First-principles data

crystal; case; functional; remark; electron optical effective mass [m_e]; plasma energy E_p without background dielectric screening [eV]
Mo-doped ZnO (P63mc, 6.25% of Zn sites substituted, 2.6×10²¹ cm⁻³); neutral dopant array, unrelaxed cell (undoped r2SCAN lattice), site symmetry m, SOC off; LAK on r2SCAN geometries; "the same calculation in HSE06 missed its lab check; another form is close in energy, and other methods may prefer it"; 0.691; 2.30
3C-SiC (F-43m) containing 1.5×10²¹ cm⁻³ of substitutional Se_Si (3.12% of the Si sublattice); ordered doping, neutral -43m-symmetry centers, lattice parameters constrained to undoped r2SCAN values, excluding spin-orbit coupling; r2SCAN; "the same calculation in HSE06 missed its lab check; another form is close in energy, and other methods may prefer it; the mass is rough, as the band is strongly mixed"; 0.554; 2.74